Simulation summary

Task: estimate the r2SCAN+rVV10 result for Mg₂Ga₂S₅ (space group P3̄m1) (remark: without LO-TO splitting).
Answer: top optical phonon 473 cm-1